Calculated properties

optB86b-vdW on r2SCAN geometries predicts that Sn diffusing by the vacancy mechanism in orthorhombic Ni2 Si1 [Pnma] (substitutional on the Ni site, paired with a Ni vacancy, b < a < c setting, chemical potentials limited by the elemental phases or spontaneous vacancy formation, competing compounds neglected) (remark: the same calculation in r2SCAN missed its lab check; an upper bound; diffusion in real samples may be far faster) has a Ni-rich activation energy for diffusion via equilibrium vacancies of 2.02 eV and a Si-rich activation energy for diffusion via equilibrium vacancies of 1.21 eV.

rev-vdW-DF2 predicts that the In2S3/In2S3 bilayer with α-In2Se3-type layers, sixfold sides facing each other and stacking sequence AbBcA BaCcB (at 4 GPa vertical pressure, sites listed from the bottom up, capitals for anions) (remark: not checked against measurements; a layer's own planes slip at some shifts, so it may keep its form only by symmetry) has an interlayer distance between facing atomic planes of 2.462 Å, an electrostatic potential offset between vacuum plateaus (top minus bottom) of 26.3 mV, a rigid-layer shear (C) mode frequency of 26.3 cm⁻¹, an ω_LBM (rigid layers) of 44.7 cm⁻¹ and a difference in mean electrostatic potential at the atomic sites (upper layer minus lower) of 25.4 mV.

LAK on r2SCAN geometries gives a Zn atom (bonded to 4 O; 3.04 Å from the defect) at an O vacancy holding one H (charge +1; as H on metal; the missing O was bonded to 2 In and 1 Ga; nearest metals In at 2.1 Å, In at 2.3 Å, Ga at 2.7 Å, Zn at 3.0 Å and Ga at 3.2 Å) in amorphous In-Ga-Zn-O (In:Ga:Zn = 2:1:3) (remark: such values missed their lab check; a learned potential made the glass; includes a lasting rearrangement of the glass) a nuclear quadrupole coupling constant C_Q of ⁶⁷Zn of 24.5 MHz.

BEEF-vdW on rev-vdW-DF2 geometries predicts that an ordered monolayer of the phosphonic acid C18H39O3P (R-PO(OH)2 → RPO3H* + ½ H2, R = octadecyl) on bare Rh(111) (4.02 molecules per nm², 1 per cell) (remark: this kind of calculation missed its lab check; such changes were mostly too negative) has a work function shift ΔΦ on coating of -1.62 eV.

RPBE gives an unsaturated bond on a Ga atom bonded to three N atoms, close to the interface of SiO2 on the polar faces of Al0.25Ga0.75N (0.6 Å into the Al0.25Ga0.75N from interface 1, the metal face, (0001), of Al0.25Ga0.75N against SiO2, total charge 0, reaction: Ga-F + H2O → Ga-OH + HF) (remark: one path at one site in one model; not checked against measurements) an ETS − EIS of 0.84 eV, an energy of the transition state relative to the final state of 0.02 eV and an energy of reaction (final minus initial state) of 0.82 eV.

r2SCAN ΔSCF on r2SCAN+rVV10 geometries gives a Cu atom (in CHCuO2; bonded to 2 O and C, and to 2 O of the surface) of the adsorbed product of the step O-Cu(hfac)* + HCOOH → O-Cu(O2CH)* + Hhfac (earlier: Cu(hfac)2 binds at O-H and loses hfac as Hhfac) on α-cristobalite SiO2(101) with 4.9 single silanols per nm² (coverage 0.61 per nm²) (remark: its lab check passed, but had no case like this; its calibration, in a metal, may not carry over; the product may have lower forms; less sure, as electrons probably drifted into a level that the hole pulls down; about the mean of a spin-split line; less sure for a transition metal in a compound) a Cu 2p3/2 binding energy (referenced to the vacuum level of the adsorbate-free surface, calibrated to one measured line) of 940.06 eV.

LDA on r2SCAN+rVV10 geometries gives an MFM capacitor at V = 0 (film: Pca21 ZrO2 (001), both electrodes: TiN (111) with Ti termination) (8 cation planes thick, rock-salt TiN strained to fit the film, abrupt single-domain model, polarization counted from cubic fluorite, with 1/2 O added for each outermost cation at its top interface, polarized toward the top interface) (remark: not checked against measurements) an internal electric field along the film normal (positive along the polarization) of -2.5 MV/cm.

optB86b-vdW on r2SCAN geometries gives dissolved Os in MoC [P-6m2] (rich limits set by the pure elements or spontaneous vacancies, ignoring other compounds) (remark: the same calculation in r2SCAN missed its lab check; this route is in doubt) an activation energy for C-vacancy-mediated diffusion at equilibrium under Mo-rich conditions, referenced to the most stable site of 9.55 eV and an equilibrium activation energy for diffusion by the C vacancy mechanism, relative to its most stable site (C-rich limit) of 10.90 eV.

r2SCAN+rVV10 predicts that a gain peak (mostly the O-H stretch of OH bonded to two Al) in the infrared difference spectrum (after less before, reacting groups only, field normal to the surface, 20 cm-1 line width) of the step O-H* + RuCp2 → O-Ru(C5H5)* + CpH on hydroxyl-covered (0001) face of alpha-Al2O3 with 15.3 bridged OH groups/nm² (cell area 1.4 nm²) (remark: not checked against measurements; the product may have lower forms) has a gain in integrated IR intensity per cell, taken as that of one line of matching height of 1.2 km/mol.

binary-encounter-Bethe (BEB) theory on G0W0 levels//ωB97X-D3(BJ) gives gaseous Nb(NEt2)3 (name: tris(diethylamido)niobium) (remark: not checked against measurements) a maximum total electron ionization cross section σ_max of 52.0 Å² and a peak position of the electron-impact ionization cross section of 70 eV.

rev-vdW-DF2 gives the reaction Ni(iPr-dad)* → Ni* + iPr-dad* on Ni/Si-terminated NiSi(010) (axes b < a < c) (iPr-dad: 1,4-diisopropyl-1,4-diazabutadiene) a r(Ni···N) of the scissile bond in the transition structure of 3.15 Å, an absolute value of the transition-state imaginary frequency, frozen slab of 56 cm⁻¹, a net atomic Bader charges summed over the adsorbate in the transition state of -1.66 e and a ZPVE correction to the forward barrier height of -0.02 eV.

r2SCAN molecular dynamics gives the recoil ejection of H2O from the surface of fluorinated monoclinic HfO2(001), with 7.6 bridging F per nm², then modified (added HF: 5.7 per nm²) (kick along the outward normal to the group H2O as a whole, which has 1 O-Hf bond to the surface and whose O lies 0.31 Å below the highest atom, 1.06 nm² cell at 0 K) (remark: not checked against measurements; may be off, as the trajectory didn't conserve energy well) an outward E_kin of H2O after escape (estimate for 1.552 eV recoil) of 0.05 eV.

HSE predicts that substitutional As on the Zr site in baddeleyite (ZrO2) (spin magnetic moments of 0 and 1 μB in charge states +1 and 0, respectively) (remark: one charge is never the lowest (negative U); such energies were too low in their lab check) has a vertical transition energy for radiative electron capture, initial charge state +1 of 0.39 eV and a vertical photoionization energy for electron emission from charge state 0 of 4.48 eV.

HSE06 ΔSCF gives an O atom (bonded to 2 Si at 1.67 to 1.71 Å and 1 Hf at 2.44 Å; 3.2 Å from the defect's centre; 1.5 Å into the amorphous SiO2 from the interface) at interstitial H (charge +1; 0.1 Å into the amorphous SiO2 from the interface) in a stack of amorphous HfO2/amorphous SiO2 heterostructure (remark: atoms' shifts narrowly missed their lab check; one small model of the interface) an O 1s core-level shift relative to the same atom in the defect-free structure of 0.50 eV.

r2SCAN ΔSCF on r2SCAN+rVV10 geometries predicts that a C atom (in C8H23N4Zr; bonded to 3 H and N; one of 7 alike) of reacted Zr(NMe2)4 (split into C8H23N4Zr (on W) and H (on W)) on bare W(110) slab (surface concentration Γ = 0.88 nm⁻²) (remark: not checked against measurements; other products may be lower) has a core-level C 1s binding-energy shift (relative to C bonded to 3 H and N in gaseous Zr(NMe2)4, a mean over 8 such atoms, after adding the adsorbate-free surface's work function) of -0.51 eV, an initial-state part of the C 1s shift (relative to C bonded to 3 H and N in gaseous Zr(NMe2)4, a mean over 8 such atoms, after adding the adsorbate-free surface's work function) of 1.92 eV and a final-state (screening) part of the C 1s shift (relative to C bonded to 3 H and N in gaseous Zr(NMe2)4, a mean over 8 such atoms, after adding the adsorbate-free surface's work function) of -2.43 eV.

B3LYP-D4/C-PCM gives the first transition state in the aqueous cleavage of the Si-O bond of SiF-O at a corner of the cube Si8O12, whose other corners bear H (a cluster model of SiO2) by acid hydrolysis with H3O⁺ (3 further explicit waters, etchant at 1 mol/L, associative path; at this point: Si-O forms) a Si-O bond distance (bond to the leaving group) of 1.693 Å, an imaginary frequency magnitude of 125 cm⁻¹, an interatomic distance r(Si-O) for the developing bond of 2.256 Å and a ∠(incoming group···central atom–leaving group) of 172 °.

transition-state theory on r2SCAN+rVV10 predicts that the reaction B-O + HBr → B-Br + H-O of one molecule with one B-O bond in BPSG dielectric containing three boron and two phosphorus atoms per 14 silicon atoms (represented by Si28B6P4O75) (one representative 1.35 Å B–O bond in a 142° B–O–Si linkage, with 3 O ligands on the attacked B and 1 B and 1 Si on the leaving O) (remark: not checked against measurements; the glass is a bond-switching model; the highest of 2 saddles; no tunnelling or back reaction) has a log₁₀(k0/s⁻¹) at 900 °C, with the zero-point term absorbed into the prefactor k0 of 12.2.

r²SCAN predicts that GaN (wurtzite), Cr content 8.33% of cation sites (fully relaxed, one Ga44Cr4N48 SQS, lowest unconstrained polarization switching pathway found for 48 f.u.) (remark: not checked against measurements) has a ferroelectric switching energy barrier of 105.4 meV per formula unit.

PBEsol on HSE06 geometries predicts that interstitial O (charge +1; spin moment 1 μB; 4.2 Å into the amorphous HfO2 from the interface; nearest its centre are O at 0.0 Å, O at 1.3 Å and Hf at 2.4 Å) in a stack of amorphous HfO2/amorphous InGaZnO4 heterostructure (remark: atoms' shifts narrowly missed their lab check; one small model of the interface; includes a wider rearrangement of the stack; atoms move off their sites) has an initial-state O 1s binding energy shift due to the defect, for a single atom 1.3 Å from the defect centre of 3.63 eV, a defect-induced Hf 4f XPS binding energy shift in the initial-state approximation for the one atom of the lower-valued of 2 types located 2.4 Å from the center of the defect of -0.33 eV, an initial-state Hf 4f core-level shift (CLS) in binding energy due to the defect for a single atom at 2.4 Å from its centre (higher in value of 2 inequivalent sites there) of 0.05 eV, an initial-state O 1s binding energy shift due to the defect, for a single atom 2.6 Å from the defect centre of 0.26 eV, a defect-induced O 1s XPS binding energy shift in the initial-state approximation for the one atom of the lower-valued of 2 types located 2.7 Å from the center of the defect of -0.38 eV and an initial-state O 1s core-level shift (CLS) in binding energy due to the defect for a single atom at 2.7 Å from its centre (higher in value of 2 inequivalent sites there) of 0.26 eV.

HSE gives interstitial O near the interface of amorphous ZrO2 on amorphous SiO2 (0.6 Å into the amorphous ZrO2 from interface 1, bonded to 2 O at charge +2, bonded to 2 Si + 1 Zr at charge -2) (remark: one site in one model; a metastable level; includes a wider rearrangement of the stack; the defect moves or rebonds away from this site; not converged with the cell's size; its depth differs with its charge; this method missed its lab check; includes rebonding) a mass-weighted distortion ΔQ (0/-1) of 21.8 amu^½ Å.

GGA-PBEsol predicts that a stepped Al(100) surface with a single Bi adatom at a close-packed step has a relative energy of the lower-edge step site (terrace = 0) of -0.071 eV.

HSE06-D3(BJ)//r2SCAN+rVV10 with a ωB97M-V cluster correction predicts that the etch step (*N)2(*NH)Si(CF3) + HF(g) + H2O(g) → (*N)2SiF(CF3) + *NH2 + H2O(g) (HF breaking the Si-N back bond (to *NH), with H2O as the proton's relay) on β-Si3N4(0001) with 6.0 NH2 and 6.0 NH per nm² (1.50 nm² cell) (remark: r2SCAN+rVV10 missed its lab check on barriers; a lower path may exist; the path runs on past a lower adduct) has a transition-state energy relative to the separated reactants of 1.13 eV and a reverse barrier height (from an intermediate state) of 1.33 eV.

CCSD(T) with measured sublimation enthalpies predicts that the reaction Pt(MeCp)(CH3)3(g) + 18 N2O(g) → Pt(s) + 9 CO2(g) + 8 H2(g) + 18 N2(g) has a ΔHr at 298 K of -54.56 eV.

r2SCAN ΔSCF gives a Ga atom (neighbours O at 1.83, 1.83 and 1.84 Å; H at 1.57 Å; nearest metal In at 3.21 Å; 1.58 Å from the defect) at interstitial H (charge -1; as H on metal; nearest metals Ga at 1.6 Å, In at 2.1 Å, In at 2.6 Å, In at 3.2 Å and In at 3.5 Å) in amorphous In-Ga oxide (In:Ga = 2:1) (remark: not checked against measurements; a learned potential made the glass; usually not the lowest form at this charge; without the cell's charged background, about 0.2 eV higher per unit of positive charge) a Ga 2p binding energy relative to the average for gallium in the defect-free film of -0.42 eV.

DD-r2SCAN predicts that a complex of substitutional N on the C site and substitutional O on the C site in 4H-SiC [P63mc] (hexagonal and quasi-cubic C sites, net spin 1 μB at charge 0 and 0 μB at charge -1, metastable configuration at charge -1) (remark: one charge is never the lowest (negative U); such barriers missed their lab check, and real ones can be far lower) has an electron capture barrier Eb (classical, CCD, initial charge state q = 0) of 0.08 eV, a Marcus activation energy for electron capture by the defect in charge state 0 of 0.09 eV and a hole capture barrier from Marcus theory (initial charge state -1) of 2.11 eV.

r2SCAN+rVV10 predicts that (001)-oriented polar orthorhombic ZrO2 (space group Pca2_1) between short-circuited (110)-oriented chromium electrodes (8 cation planes thick, bcc Cr strained to fit the film, abrupt single-domain model, polarization counted from cubic fluorite, at the interface that the polarization points toward) (remark: not checked against measurements) has a density of atomic contacts across the interface between film-side O and electrode-side Cr of 16.3 per nm², a min. contact length (film O to electrode Cr) of 1.92 Å, an interatomic distance averaged over O(film)···Cr(electrode) contacts of 2.06 Å, a density of atomic contacts across the interface between film-side Zr and electrode-side Cr of 40.0 per nm², a min. contact length (film Zr to electrode Cr) of 2.62 Å and an interatomic distance averaged over Zr(film)···Cr(electrode) contacts of 3.16 Å.

DD-PBE0 on HSE06 geometries predicts that a complex of substitutional B on the Al site and substitutional Ca on the Al site in Al1 N1 (charge 0, spin 1/2, about Cs symmetry, nucleus: B with 3 N at 1.44 to 1.54 Å, part of the defect, 2.84 Å from the atom with the most spin) has an isotropic hyperfine parameter a for ¹¹B of 0.46 MHz, an axial part b of the boron-11 hyperfine tensor (where A∥ = a + 2b) of 0.57 MHz, a ¹¹B nuclear quadrupole coupling eQV_zz/h of 3.41 MHz and a Voronoi atomic spin population ρ of -0.001 electrons.

rev-vdW-DF2//r2SCAN+rVV10 predicts that the removal of one surface atom as NbBr3(g) on Br-covered Nb(110) at a coverage of 4.3 Br atoms/nm², starting from the clean surface (0.92 nm² surface cell) (remark: not checked against measurements; an upper bound) has an energy cost of removal at the easiest site found, with any ligands abstracted from the surface of 9.03 eV.

r²SCAN gives an O atom (bonded to 3 Ga; 3.26 Å from the defect) at interstitial H (charge -1; as H on metal; nearest metals Zn at 1.6 Å, Ga at 1.9 Å, Ga at 3.0 Å, Ga at 3.1 Å and Ga at 3.2 Å) in amorphous In-Ga-Zn-O (In:Ga:Zn = 1:2:1) (remark: such values missed their lab check; a learned potential made the glass; usually not the lowest form at this charge) a NQCC C_Q for ¹⁷O of 4.93 MHz and a quadrupole asymmetry parameter η of 0.60.

HSE06 on r2SCAN geometries gives a Zn atom (bonded to 4 O; to 5 O without the defect; 2.59 Å from the defect) at an O vacancy holding one H (charge -1; as H on metal; the missing O was bonded to 1 In, 1 Ga and 2 Zn; nearest metals Ga at 1.9 Å, Zn at 2.1 Å, In at 2.4 Å, Zn at 2.6 Å and In at 3.3 Å) in amorphous In-Ga-Zn-O (In:Ga:Zn = 1:1:4) (remark: such values missed their lab check; a learned potential made the glass; it may ionize in a larger cell; metals trap two of the electrons, and in HSE06 such forms are almost never as stable as charge +1) a nuclear quadrupole coupling constant C_Q of ⁶⁷Zn of 17.1 MHz.

r²SCAN gives Ni on Ga's site in zinc-blende GaP [F-43m] (in its lowest form at each charge) (remark: the spin is unsure; not checked against measurements) an isotropic elastic dipole in charge state 0 (positive for lattice expansion) of -3.8 eV.

LAK on r2SCAN+rVV10 geometries predicts that 2H-WS2:Sb (P63/mmc, [Sb] = 3.7×10²⁰ cm⁻³, 1% of S sites) (neutral dopants periodically arranged in the layered bulk, cell fixed to the undoped r2SCAN+rVV10 one, spin-orbit interaction omitted) (remark: the same calculation in HSE06 missed its lab check) has a rigid-band optical effective mass of the undoped host along the c axis at the same hole density of 0.753 m_e and an optical effective mass in the plane normal to c of the pure host with the Fermi level rigidly shifted to give the same hole density of 0.665 m_e.